Calculated properties

formula & space group & case & theory & ionization potential [eV] \\
\hline
Cd2SnO4 & Pbam & (010) surface, 5.0 Å film & PBE & 5.6 \\